gas-phase ligand exchange between Sn(CH3)4 and AlH3 to form SnH(CH3)3 and AlH2(CH3) / ωB97X-D3(BJ) / length of the reacting Sn–C bond in the first reactant: 2.14 Å / Mayer bond order of the reacting Sn-C bond in the first reactant: 1.02 / Hirshfeld charge of Sn in the first reactant: 0.52 e / bond distance d(Al–H) (reactant 2, reacting bond): 1.59 Å / Mayer bond order of the reacting Al-H bond in the second reactant: 0.95 / Al Hirshfeld charge (reactant 2): 0.49 e